Calculated properties

Y2Ag2Te3Se (space group #8) | r²SCAN+rVV10 | mean electron effective mass 0.68 electron masses